Computed values

Li<sub>2</sub>CeP<sub>2</sub> (lithium cerium phosphide) [No. 164] / r2SCAN / density: 3.61 g/cm³ / energy above competing phases: 10 meV/atom / cohesive energy: 3.93 eV/atom [experimental value: density = 3.45 g/cm³ (hexagonal, X-ray density, X-ray diffraction)]
2H-YCuO<sub>2</sub> / r2SCAN / density: 5.00 g/cm³ / energy above competing phases: 17 meV/atom / cohesive energy: 6.02 eV/atom
HfTaCo<sub>2</sub> intermetallic [No. 225] / r2SCAN / density: 13.11 g/cm³ / energy above competing phases: 44 meV/atom / cohesive energy: 6.21 eV/atom / states at Fermi level: 0.80 per eV per atom
Sillén-type BaBiO2Br [Cmcm] / vdW-DF3-opt2 / density: 6.66 g/cm³ / energy above competing phases: -102 meV/atom
Ba<sub>2</sub>InI<sub>3</sub>F<sub>2</sub> [No. 139] / r2SCAN / density: 4.85 g/cm³ / energy above competing phases: 45 meV/atom / cohesive energy: 3.99 eV/atom
Y<sub>2</sub>Pt<sub>2</sub>AgPb<sub>2</sub> intermetallic [No. 115] / r2SCAN / density: 11.37 g/cm³ / energy above competing phases: 65 meV/atom / cohesive energy: 4.78 eV/atom / states at Fermi level: 0.41 per eV per atom
CaV<sub>2</sub>SiO<sub>6</sub> [No. 9] / r2SCAN+U / density: 3.81 g/cm³
KLi6IrO6 [R-3m] / r2SCAN / density: 4.48 g/cm³ / energy above competing phases: -10 meV/atom / cohesive energy: 4.22 eV/atom
CoMnO3 [R-3] / PBE+U / density: 5.31 g/cm³
K4ZnBi2 [R-3m] / PBE / density: 3.28 g/cm³ / energy above competing phases: -32 meV/atom / cohesive energy: 1.75 eV/atom
HfNbTc<sub>2</sub> intermetallic [No. 225] / r2SCAN / density: 11.73 g/cm³ / energy above competing phases: -26 meV/atom / cohesive energy: 6.81 eV/atom / states at Fermi level: 0.80 per eV per atom
ScCrO4 [I41/amd] / r2SCAN / density: 3.85 g/cm³ / cohesive energy: 5.84 eV/atom / states at Fermi level: 0.39 per eV per atom
palmierite-type Rb<sub>2</sub>PbMo<sub>2</sub>O<sub>8</sub> / r2SCAN / density: 5.04 g/cm³ / energy above competing phases: 11 meV/atom / cohesive energy: 5.07 eV/atom
NiFe2OF6 [C2/c] / r2SCAN+U / density: 4.36 g/cm³
Na<sub>3</sub>HgF<sub>5</sub> (sodium mercury fluoride) [No. 65] / r2SCAN / density: 4.83 g/cm³ / energy above competing phases: 56 meV/atom / cohesive energy: 3.35 eV/atom
hexagonal ZnZr2B2 [P-6m2] / PBE / density: 6.21 g/cm³ / energy above competing phases: 98 meV/atom / cohesive energy: 5.83 eV/atom / states at Fermi level: 0.57 per eV per atom